Computed values

GaAl5P5As (space group Cm), external pressure of 2 GPa; r²SCAN; average volume per atom: 20.4 A^3/atom